First-principles data

Task: estimate the rSCAN result for GeCSi6 (Pm) (remark: doubtful: it includes the strain energy of another functional's geometry).
Answer: energy of mixing from GeSi3 and CSi3 in the R3m structure 49.22 meV/atom